1. hexagonal In₇Sn₃ in P6₃mc, point defect Hg_In (6-fold site), 1/28 substitution: HSE06 substitution energy -0.07 eV
2. AuBiOS in Cmme, Sn substituting for Bi, 1 in 8: optB86b-vdW (remark: doubtful: it includes the strain energy of another functional's geometry) substitution energy 0.15 eV
3. AgP₂S₆V, point defect Mg_P in a sheet, 1/4 substitution: PET-OMat-S (machine-learned potential) (remark: not the ground state) substitution energy 0.27 eV
4. InAl7N8 in Pm, As substituting for N (site 5 of 8), 1 in 16: PBEsol+D3(BJ) (remark: doubtful: it includes the strain energy of another functional's geometry) substitution energy 5.93 eV
5. trigonal Bi₂O₆U in P3̄m1, point defect Pb_Bi, 1/8 substitution: PBEsol substitution energy 1.21 eV
6. tetragonal BiInPt₅ in P4/mmm, point defect Sn_Bi, 1/4 substitution: r²SCAN+SOC substitution energy -1.23 eV
7. Ni6GeTe2 in I4mm, S substituting for Te (8-fold site), 1 in 8: r²SCAN+SOC (remark: doubtful: it includes the strain energy of another functional's geometry) substitution energy -0.37 eV
8. monoclinic C₅Ta₂Zr₄ in C2/m, point defect Ge_C (site 2 of 3), 1/15 substitution: MS-B86bl (remark: doubtful: it includes the strain energy of another functional's geometry) substitution energy 2.78 eV
9. tetragonal In₂Pd₃Zn in P4/mmm, point defect Pt_Pd (next to 4 In, 6 Pd and 4 Zn), 1/12 substitution: SOGGA (remark: doubtful: it includes the strain energy of another functional's geometry) substitution energy 0.13 eV
10. rhombohedral CaCl₆Na₂Pb in R3, point defect S_Cl (site 2 of 2), 1/18 substitution: SOGGA11 (remark: doubtful: it includes the strain energy of another functional's geometry) substitution energy 2.96 eV
11. tetragonal BaLaO in P4/nmm, point defect Sr_La, 1/8 substitution: PBEsol substitution energy -0.05 eV
12. Sr2Ag4BiSb3 in P-4m2, Ge substituting for Sb (4-fold site), 1 in 12: r2SCAN (remark: doubtful) substitution energy 0.33 eV